First-principles data

compound & functional & result \\
\hline
GaN/In0.25Al0.125Ga0.625N on In0.25Al0.125Ga0.625N(10−10) & HSE06 + SOC & computed first layer's gap 2.81 eV \\
AlGaN (81.25% Al)/InAlN (25% In), coherently strained to (0001)-oriented Al0.5625Ga0.4375N & HSE06 + SOC & computed first layer's gap 4.96 eV \\
GaN/InAlN (37.5% In), coherently strained to (0001)-oriented In0.375Al0.625N & HSE06 + SOC & computed first layer's gap 2.85 eV; computed second layer's gap 2.85 eV \\
In0.25Al0.625Ga0.125N/GaN on GaN(10−10) & HSE06 + SOC & computed first layer's gap 3.35 eV; computed second layer's gap 3.22 eV \\
GaN/InGaN (18.75% In), coherently strained to (0001)-oriented GaN & HSE06 + SOC & computed first layer's gap 3.22 eV \\
AlGaN (18.75% Al)/InAlN (37.5% In), coherently strained to (0001)-oriented In0.1875Ga0.8125N & HSE06 + SOC & computed first layer's gap 3.23 eV; computed second layer's gap 2.85 eV \\
Al0.0625Ga0.9375N/In0.25Al0.75N on GaN(0001) & HSE06 + SOC & computed first layer's gap 3.35 eV; computed second layer's gap 3.57 eV \\